Calculated properties

Task: estimate the r²SCAN result for interfacial diffusion of B at the Ru(0001)/TiN(111) coincidence interface with N-terminated TiN (matched at 16:13 surface cells, rotated by 13.9°, TiN strained by 0.3% and 0.3%) (remark: this method missed its lab check; an idealized interface).
Answer: relative stability of substitutional B (energy above the lowest-energy B state there) 0.22 eV and relative energy of interstitial B, referenced to the most stable B state there 0.00 eV